Al<sub>6</sub>Ge<sub>5</sub> (R-3c)
functional: HSE06
minimum vertical separation between the two lowest conduction bands near the CBM (HSE06, up to 5 eV): 0.17 eV

SrBi2Ta2O9 (I4/mmm)
functional: a calculation of effective masses (r2SCAN on HSE06's structure, without spin-orbit coupling)
DOS effective mass of electrons m<sub>de</sub>: 0.71 mₑ
hole density-of-states effective mass: 5.55 mₑ
average hole effective mass: 4.01 mₑ
minimum CB to CB+1 separation ΔE<sub>min</sub> around the CBM: 0.06 eV
lightest principal electron mass: 0.38 mₑ
m*<sub>e</sub> along the heaviest axis: 3.93 mₑ

Hf<sub>2</sub>ScN<sub>3</sub> (C2/m)
functional: r2SCAN
volume per atom: 11.5 Å³/atom

Sn<sub>2</sub>Tl<sub>2</sub>Rb (I4/mmm), (110) face
functional: r2SCAN+rVV10
E<sub>surf</sub>: 0.58 J/m2

SnMnLiO<sub>4</sub> (Imma)
functional: r2SCAN+U
magnetization M: 0.00 μB per atom

Ni<sub>2</sub>CoP<sub>2</sub>O<sub>8</sub> (P2<sub>1</sub>)
functional: r2SCAN+U
volume per atom: 10.9 Å³/atom

BaAsF (P2<sub>1</sub>/m)
functional: r2SCAN+rVV10
ΔH<sub>f</sub>: -2.53 eV atom⁻¹

CoMoB (Pnma)
functional: r2SCAN
ΔH<sub>f</sub>: -0.38 eV atom⁻¹